First-principles data

formula & symmetry & functional & remark & heat of formation [eV/atom] \\
\hline
Al6LaLuMn2 & #225 & DFT-r2SCAN & - & -0.18 \\
AsBa2GaPd6 & #166 & optB86b-vdW & doubtful: it includes the strain energy of another functional's geometry & -0.64 \\
W2Ir3Ru3 & P-3m1 & DFT (LDA) & - & -0.27 \\
Ta7W & #12 & PET-OMat-S (machine-learned potential) & - & -0.02 \\